Calculated properties

Within PBEsol, wurtzite AlN with Mg on 8.33% of the cation sites and Hf on 8.33% of the cation sites ((0001) film at +3% biaxial strain, one quasi-random Al40Mg4Hf4N48 cell, uniform polarization reversal through the layered hexagonal structure) (remark: the same calculation in r2SCAN+rVV10 missed its lab check; real films switch at far lower fields) is found to have an intrinsic switching field from the maximum slope of the energy path, forward of 13.0 MV/cm and an intrinsic coercive field from the maximum slope of the switching path, backward of 12.8 MV/cm. Within PBEsol, ZrO2 in the polar orthorhombic Pca2_1 structure with Mg replacing 3.12% of the cations and O vacancies on 1.56% (compensating) and 3.12% (uncompensated) of the O sites (σ = 0, Zr31MgO61 SQS (one configuration), homogeneous P reversal through Pbcm, O anions traversing the metal planes) (remark: the same calculation in r2SCAN+rVV10 missed its lab check; real films switch at far lower fields) is found to have an intrinsic switching field from the maximum slope of the energy path, forward of 12.9 MV/cm and an intrinsic coercive field from the maximum slope of the switching path, backward of 12.5 MV/cm. polar orthorhombic (Pca21) Hf0.5Zr0.5O2 with Gd on 12.5% of the cation sites and compensating vacancies on 3.12% of the O sites ((001)-oriented film at +2% epitaxial strain, biaxial, one Hf14Zr14Gd4O62 special quasirandom structure, uniform switching in which polar layers become spacers and vice versa) was studied in r2SCAN+rVV10 (remark: this method missed its lab check; real films switch at far lower fields), where its intrinsic switching field from the maximum slope of the energy path, forward equals 8.8 MV/cm and its intrinsic coercive field from the maximum slope of the switching path, backward equals 1.9 MV/cm. polar o-HfO2 co-doped on the cation sublattice with Y (12.5%) and W (6.25%) (σ = 0, Hf26Y4W2O64 SQS (one configuration), homogeneous P reversal through Pbcm, O anions traversing the metal planes) was studied in LDA (remark: the same calculation in r2SCAN+rVV10 missed its lab check; real films switch at far lower fields), where its intrinsic switching field from the maximum slope of the energy path, forward equals 22.0 MV/cm and its intrinsic coercive field from the maximum slope of the switching path, backward equals 22.3 MV/cm. polar orthorhombic (Pca21) Hf0.25Zr0.75O2 with La on 6.25% of the cation sites and compensating vacancies on 1.56% of the O sites (stress-free boundary conditions, one quasirandom Zr23Hf7La2O63 simulation cell, whole-cell polarization switching that swaps polar and spacer layers) was studied in r2SCAN (remark: the same calculation in r2SCAN+rVV10 missed its lab check; real films switch at far lower fields), where its intrinsic switching field from the maximum slope of the energy path, forward equals 8.9 MV/cm and its intrinsic coercive field from the maximum slope of the switching path, backward equals 4.2 MV/cm. polar orthorhombic (Pca21) Hf0.5Zr0.5O2 with Al on 12.5% of the cation sites and Mo on 6.25% of the cation sites (stress-free, one quasi-random Hf13Zr13Al4Mo2O64 cell, uniform polarization reversal with oxygen crossing the cation planes, through Pbcm) was studied in r2SCAN+rVV10 (remark: this method missed its lab check; real films switch at far lower fields), where its intrinsic switching field from the maximum slope of the energy path, forward equals 14.3 MV/cm and its intrinsic coercive field from the maximum slope of the switching path, backward equals 16.3 MV/cm. Within r2SCAN+rVV10, polar orthorhombic (Pca21) Hf0.5Zr0.5O2 with Sr on 3.12% of the cation sites and compensating vacancies on 1.56% of the O sites (Zr16Hf15SrO63 SQS (one configuration), (001) film strained biaxially by 0%, collective polarization reversal, anions crossing the cation planes, Pbcm-mediated) (remark: this method missed its lab check; real films switch at far lower fields) is found to have an intrinsic switching field from the maximum slope of the energy path, forward of 16.8 MV/cm and an intrinsic coercive field from the maximum slope of the switching path, backward of 17.3 MV/cm. wurtzite-type Al0.75Sc0.25N doped with calcium on 4.17% of the cation sites and oxygen on 4.17% of the anion sites (stress-free, single Al34Sc12Ca2N46O2 special quasirandom structure, collective polarization reversal through the hexagonal-BN-like intermediate) was studied in LDA (remark: the same calculation in r2SCAN+rVV10 missed its lab check; real films switch at far lower fields), where its intrinsic switching field from the maximum slope of the energy path, forward equals 12.0 MV/cm and its intrinsic coercive field from the maximum slope of the switching path, backward equals 11.6 MV/cm.